Calculated properties

When a substitutional fluorine impurity (F_O) in amorphous In-Ga-Zn-O of composition In:Ga:Zn = 2:1:2 (parent site O, CN = 3: Zn 1.97 Å, In 2.04 Å, In 2.09 Å, Fermi level: CBM, references: ½F2, ½O2) is calculated with r²SCAN (remark: a learned potential made the glass; not checked against measurements; one site in one model; in a larger cell the conduction band may take its electrons), the E^f (q = -1) is 1.62 eV.
When CHCCHCCHCO/Ru(0001) is calculated with rev-vdW-DF2 (remark: this method missed its lab check), the formation energy relative to CH4(g), H2O(g) and H2(g) is 5.38 eV.
We ran r²SCAN+rVV10//rev-vdW-DF2 on Mo(CH3NCH2)(N(CH3)2) adsorbed on Mo/N-terminated β-Mo2N(001) (remark: the same calculation in rev-vdW-DF2 missed its lab check) and found that its E_form using solid Mo and CH4, NH3 and H2 gases as references is 2.67 eV.
When the adsorbed Ta(NH2)Cl species on the N-terminated (10-11) facet of ε-phase TaN is calculated with rev-vdW-DF2 (remark: this method missed its lab check), the E_form using solid Ta and HCl, NH3 and H2 gases as references is -3.28 eV.
When fluorine incorporated in place of oxygen in the amorphous Ga2O3 network (O site, originally CN = 3 with r(O–Ga) = 1.85, 1.85, 1.96 Å, EC − EF = 0, w.r.t. ½F2 and ½O2) is calculated with HSE06 (relaxed in HSE06) (remark: a learned potential made the glass; not checked against measurements; one site in one model; the ion has left its site, so it's more like an interstitial near a neutral vacancy), the E^f (q = -1) is -0.51 eV.
We ran optB88-vdW//rev-vdW-DF2 on iPr-amd adsorbed on Al/Ni-terminated NiAl(110) (iPr-amd: N,N'-diisopropylacetamidinate) (remark: the same calculation in rev-vdW-DF2 missed its lab check) and found that its formation energy relative to CH4(g), NH3(g) and H2(g) is 5.15 eV.
We ran HISS on a Si vacancy near the interface of SiO2 on 4H-SiC(11-20) (0.7 Å into the 4H-SiC from interface 2, at a site bonded to 3 C + 1 O, Fermi level at the VBM of 4H-SiC, against Si) (remark: one site in one model; the defect moves or rebonds away from this site; probably a metastable form; not checked against measurements) and found that its defect formation energy E_f for q = -1 is 7.55 eV.
When MoCl* on Si-precovered Mo(110), 14.3 Si nm⁻² (slab cell with a surface area of 1.12 nm²) is calculated with optB88-vdW//rev-vdW-DF2 (remark: the same calculation in rev-vdW-DF2 missed its lab check on clean surfaces; the surface itself rearranges), the formation energy referenced to solid Mo and gas-phase HCl and H2 is -1.13 eV and the adsorption energy difference from the bare surface (positive if weaker) is -0.26 eV.
When Al(CH3CH(CH2)CH3)2Cp adsorbed on Al-terminated RuAl(100) is calculated with rev-vdW-DF2 (remark: this method missed its lab check), the formation energy E_f with respect to Al(CH3CH(CH2)CH3)2Cp(g) is -1.84 eV and the formation energy referenced to solid Al and gas-phase CH4 and H2 is 9.05 eV.
We ran HSE06 on F at an interstitial site in amorphous In-Ga-Zn oxide (In:Ga:Zn = 1:2:1 at. ratio) (fluoride site at q = -1, F–Ga bond lengths 1.89 and 2.21 Å, Fermi level at the CBM, referenced to ½F2) (remark: a learned potential made the glass; not checked against measurements; one site in one model) and found that its E^f (q = -1) is -3.47 eV.
We ran HSE06 on F on O's site in amorphous In-Ga-Zn oxide (In:Ga:Zn = 1:3:6) (at an O site originally bonded to Ga at 1.82 Å, Zn at 1.87 Å, Zn at 1.94 Å, Fermi level at the conduction band minimum, against ½F2 and ½O2) (remark: a learned potential made the glass; not checked against measurements; one site in one model) and found that its E^f (q = +1) is -0.48 eV and its E^f (q = -1) is 0.80 eV.
We ran optB88-vdW//rev-vdW-DF2 on TiI adsorbed on the Si-terminated C54 TiSi2(111) surface (remark: the same calculation in rev-vdW-DF2 missed its lab check) and found that its formation energy referenced to solid Ti and gas-phase HI and H2 is -2.49 eV.